First-principles data

An O atom (neighbours Ga at 1.85 Å (which has 4 O), Zn at 1.89 Å (3 O), In at 2.27 Å (4 O); 3.57 Å from the defect) at an O vacancy holding one H (charge 0; as H on metal; the missing O was bonded to 2 In and 1 Ga; nearest metals Ga at 1.7 Å, In at 2.7 Å, Zn at 3.3 Å, Ga at 3.3 Å and In at 3.4 Å) in amorphous InGaZnO4 of low density (4.75 g/cm³) was studied in r²SCAN (remark: not checked against measurements; a learned potential made the glass), where its ¹⁷O a_iso equals -69.9 MHz, its smallest-magnitude ¹⁷O A-tensor principal component equals -58.7 MHz, its intermediate-magnitude ¹⁷O A-tensor principal component equals -59.1 MHz and its ¹⁷O HFC tensor principal value of greatest magnitude equals -92.0 MHz.